Calculated properties

According to HSE06, cubic PbTiO₃ has a calculated E_g of 2.76 eV.

At the r²SCAN+D3(BJ) level, TaWSe4 (P-3m1) shows a calculated E_g of 0.00 eV.